Calculated properties

compound & space group & system & method & remark & result \\
\hline
cubic Ti$_{6}$Rh$_{7}$Al$_{16}$ & Fm-3m & cobalt on the rhodium site (Co$_\text{Rh}$) (site 1 of 2), 1 in 7 & hybrid DFT (HSE06) & doubtful: it includes the strain energy of another functional's geometry & substitutional energy 2.12 eV \\
Ni8Al & I4/mmm & - & DFT (LDA) & - & density of electronic states g(E) within roughly 0.2 eV on either side of the Fermi level 1.583 states/eV per atom; spin polarisation in the vicinity of the Fermi level -38.44 %; maximum local spin moment 0.290 μ_B \\
trigonal Sr$_{2}$NiCu$_{3}$Si$_{2}$ & P3m1 & - & MACE-MPA-0 (machine-learned potential) & - & volume 19.7 Å^3/atom \\
tetragonal ordered Mg$_{3}$In$_{0.5}$Al$_{0.5}$ & P4/mmm & neutral indium monovacancy (V$_\text{In}$), 32-atom cell & r²SCAN+rVV10 & - & density of electronic states g(E) within roughly 0.4 eV on either side of the Fermi level 0.371 states/eV per atom \\
Sr3Zn8Ga3 & C2/m & - & r²SCAN+SOC & - & density of electronic states g(E) within roughly 0.4 eV on either side of the Fermi level 0.379 states/eV per atom \\
cubic MnIr$_{3}$ & Pm-3m & - & DFT (LDA) & doubtful: it includes the strain energy of another functional's geometry & ΔH$_{f}$ -0.08 eV/atom \\
Sc3RuGa2Al3 & P-62m & (10-10) surface, 17.2 Å film & DFT (r2SCAN) & - & E$_{vac}$ − E$_{F}$ 3.64 eV \\
tetragonal ZnAl$_{5}$S$_{8}$ & I-4m2 & neutral antisite zinc on the sulfur sublattice (Zn$_\text{S}$) (next to 3 Al and 1 Zn), 28-atom cell, from the pure elements & hybrid DFT (HSE06) & doubtful: it includes the strain energy of another functional's geometry & E$_{form}$ 4.52 eV \\
tetragonal PtPd$_{4}$Ni$_{4}$ & I4/mmm & cobalt on the nickel site (Co$_\text{Ni}$), 1 in 12 & DFT (r2SCAN) & - & unit-cell parameter a 8.093 Å; c-axis lattice parameter 3.652 Å; average distance from the impurity site to the 12 nearest atoms 2.645 Å; volume change per atom 0.335 % \\
orthorhombic CuAgMoTe$_{4}$ & P222 & - & DFT (LDA) & doubtful: the gap is so narrow that the bands may be crossed or inverted & calculated E$_{gap}$ 0.07 eV \\
hcp Ag & P6$_{3}$/mmc & niobium substitutional (Nb$_\text{Ag}$), 1 in 36 & DFT (r2SCAN) & doubtful & density of electronic states g(E) within roughly 0.4 eV on either side of the Fermi level 0.366 states/eV per atom \\
tetragonal NbW$_{2}$Ge$_{2}$Si$_{4}$(110) & I4mm & 9.2 Å film & DFT (PBEsol) & - & density of electronic states g(E) within roughly 0.2 eV on either side of the Fermi level 0.604 states/eV per atom \\
tetragonal LaIrSiN & P4/nmm & lead on the iridium site (Pb$_\text{Ir}$), 1 in 8 & rev-vdW-DF2 & doubtful: it includes the strain energy of another functional's geometry & substitutional energy 5.12 eV \\
orthorhombic ScSbTe$_{3}$(010) & Pnma & 6.3 Å film & BEEF-vdW & - & calculated E$_{gap}$ 0.45 eV \\
rock-salt NaCl(001) & Fm-3m & 8.4 Å film & DFT (r2SCAN) & - & film thickness (nucleus to nucleus) 5.660 Å \\
orthorhombic Ba$_{2}$Ga$_{3}$Sn & Pmm2 & neutral barium monovacancy (V$_\text{Ba}$) (next to 10 Ga and 2 Sn), 24-atom cell, from the pure elements & hybrid DFT (HSE06) & doubtful: it includes the strain energy of another functional's geometry & E$_{form}$ 2.96 eV \\
rhombohedral Sn$_{3}$GeSi$_{2}$N$_{8}$ & R3m & - & hybrid DFT (HSE06) & - & calculated largest energy gap near the Fermi level 2.497 eV; calculated highest occupied to lowest unoccupied eigenvalue gap 2.497 eV \\
tetragonal Ca$_{3}$MgIn$_{12}$ & P4/mmm & neutral indium monovacancy (V$_\text{In}$) (site 3 of 5), 32-atom cell, from the pure elements & DFT (r2SCAN) & doubtful & E$_{form}$ 0.58 eV \\
tetragonal Ba$_{2}$Ag$_{3}$Al$_{4}$Sn & P-4m2 & neutral barium monovacancy (V$_\text{Ba}$), 30-atom cell, from the pure elements & hybrid DFT (HSE06) & doubtful: it includes the strain energy of another functional's geometry & E$_{form}$ 3.20 eV \\
orthorhombic BaS$_{3}$(100) & Aea2 & 3.4 Å film & DFT (LDA) & - & IP 4.30 eV \\
tetragonal VCo$_{3}$Ni$_{4}$ & I4/mmm & - & PBEsol+DMFT & - & highest long-lived on-site d-electron moment in the paramagnetic (PM) phase 1.073 μ_B; instantaneous d-shell moment (maximum over sites) 1.880 μ_B; quasiparticle mass enhancement 2.375 \\
GdCu2In & Fm-3m & - & DFT (LDA) & - & net magnetization 1.76 μ_B/atom \\
rhombohedral HoTlS$_{2}$ & R-3m & - & DFT (r2SCAN) & not the ground state & net magnetization 1.00 μ_B/atom \\
TiZn3 & - & (0001) film, about 8 Å thick, with Cd for the outermost Zn & hybrid DFT (HSE06) & - & net magnetization 0.28 μ_B/atom \\